Compound	Case	Method	Remark	Result
gaseous ReO2(OMe)⁻	doublet, anion of: methoxodioxorhenium	ωB97X-D3(BJ)	-	zero-point energy 1.275 eV; lowest harmonic wavenumber 62 cm-1; highest harmonic wavenumber 3048 cm-1
β-Si3N4(0001) with 6.0 NH2 and 6.0 NH per nm²	band of the Si-N stretch of NH bonded to Hf and Si (mixed with the motion of the slab's own bonds; one mode per cell) at the reacting site after the step N-H* + Hf(MeCp)2Me(OMe) → N-Hf(MeCp)2(OMe)* + CH4, 1.5 nm² cell	rev-vdW-DF2	such values missed their lab check in r2SCAN+rVV10; the product may have lower forms	harmonic wavenumber 849 cm-1
(110) SrO/BaO superlattice in the rock-salt structure	1/1 cation monolayers per period, no external stress, P4mm phase, a ≤ b in pseudocubic notation	r2SCAN+rVV10	not checked against measurements	lattice constant a 5.352 Å; lattice constant b 5.352 Å; lattice constant c 5.351 Å; volume per formula unit 38.32 Å³
amorphous InGaZnO4 of low density (4.75 g/cm³)	Ga atom (neighbours O at 1.83, 1.86, 1.89 and 1.91 Å; nearest metal In at 3.10 Å; 3.9 Å from the defect) at an O vacancy (charge +2; the missing O was bonded to 2 In and 1 Ga; nearest metals Ga at 2.0 Å, In at 2.4 Å, Zn at 2.8 Å, Ga at 2.8 Å and In at 2.8 Å)	r2SCAN ΔSCF	not checked against measurements; a learned potential made the glass; includes a lasting rearrangement of the glass; without the cell's charged background, about 0.2 eV higher per unit of positive charge	core-level Ga 2p binding-energy shift (relative to its element's mean in the defect-free film) 0.21 eV